| crystal | case | functional | remark | enthalpy change from reactants to products at 298 K [kJ/mol] |
|---|---|---|---|---|
| gas-phase abstraction Co(Me-amd)2 + H → Co(CH3NC(CH3)NCH2)(Me-amd) + H2 | Me-amd: N,N'-dimethylacetamidinate | r2SCAN-D4//ωB97X-D3(BJ) | the same calculation in ωB97M-V missed its lab check on transition metals' reaction enthalpies; spin-contaminated | -116.5 |